Formula	Case	Functional	Remark	Infrared intensity per cell of a single line as high as the gain peak [km/mol]
low-cristobalite SiO2(101) (NH2 coverage: 4.9 nm⁻²)	gain peak (mostly the antisymmetric C-H stretch of CH3 bonded to Si) in the infrared difference spectrum (after less before, reacting groups only, field normal to the surface, 20 cm-1 line width) of the step N-H* + SiMe3(NMe2) → N-SiMe3* + HNMe2, 1.6 nm² per periodic cell	r²SCAN+rVV10	not checked against measurements; one of several forms of this termination; the product may have lower forms	22
β-Si3N4(0001) with 6.0 NH2 and 6.0 NH per nm²	gain peak (mostly the less bonded N-H stretch of hydrogen-bonded NH2 bonded to Si) in the infrared difference spectrum (after less before, reacting groups only, field normal to the surface, 20 cm-1 line width) of the step N-H* + Hf(NMe2)4 → N-Hf(NMe2)3* + HNMe2, 1.5 nm² cell	r²SCAN+rVV10	not checked against measurements; the product may have lower forms	17
(001) face of silicon (2×1 structure, rest of the surface covered with Cl)	gain peak (mostly the Si-H stretch of SiH bonded to three Si) in the infrared difference spectrum (after less before, reacting groups only, field normal to the surface, 20 cm-1 line width) of the step H2Se(g) → SeH* + H* (at the two atoms of one dimer (bare Si and bare Si)), 2.4 nm² per periodic cell	r²SCAN+rVV10	not checked against measurements; this method's intensities are noisy on Si and Ge, and weak ones by twofold or more; the product may have lower forms	3.5
(001) facet of monoclinic HfO2 hydroxylated to 7.6 bridging OH sites per nm²	gain peak (mostly the O-H stretch of hydrogen-bonded OH bonded to two Hf; the higher in wavenumber of 2 such) in the infrared difference spectrum (after less before, reacting groups only, field normal to the surface, 20 cm-1 line width) of the step O-H* + SiMe3(NMe2) → O-SiMe3* + HNMe2, 1.1 nm² per periodic cell	r²SCAN+rVV10	not checked against measurements; the product may have lower forms	1.7